CaBi2S4 [C2/m] by SevenNet-0 (machine-learned potential) => average volume per atom 28.7 Å³ per atom
Y6In2GaP3 [C2/m], +0.5% biaxial strain in the (010) plane by r²SCAN => average volume per atom 25.9 Å³ per atom
Fr2TlInI6 [Fm-3m] by GGA-PBEsol (remark: without LO-TO splitting) => highest-frequency Γ mode without LO–TO splitting 131 cm-1
ordered In1.5Al0.5O3 [P-6m2], +0.8% uniaxial strain along [11-20] by DD-r2SCANH => calculated E_gap 3.59 eV
SrNbO3 [I4/mcm] by HSE => calculated E_gap 0.00 eV
Cs2AgAs [Cmcm], +3% biaxial strain in the (001) plane by r2SCAN+D4 => average volume per atom 37.7 Å³ per atom
PbSn2ZnSeS3 [Cm] by HSE => average volume per atom 26.3 Å³ per atom
B6C [R-3m] by vdW-DF-C09 => mean density of states in a window of roughly ±0.4 eV centred on EF 0.163 states/eV per atom
InZr3 [I4/mmm] by GGA-PBEsol (remark: without LO-TO splitting) => highest-frequency Γ mode without LO–TO splitting 197 cm-1
Ba2LaSbO6 [Fm-3m] by r²SCAN => average volume per atom 16.2 Å³ per atom
ordered Sn0.5Ge0.4Si0.1 [I-4] by MACE-MPA-0 (machine-learned potential) => transverse sound velocity vt of the polycrystalline aggregate 1.972 km/s, Debye characteristic temperature from elastic data 216.3 K
HfTeH2 [R-3m] by r2SCAN+D3(BJ) (remark: doubtful: the gap is so narrow that the bands may be inverted) => average electron effective mass 0.41 m₀
Ca2AuAs [Fm-3m] by HSE => calculated smallest valence-to-conduction band gap at the same k-point 0.406 eV
Mg7Sn [Fm-3m] by SOGGA => K0 42 GPa
As4O7 [P-1] by MACE-MPA-0+D3(BJ) (machine-learned potential) => E_form -1.28 eV/atom
W2Ru2CN [Pm] by vdW-DF2 => E_form 0.17 eV/atom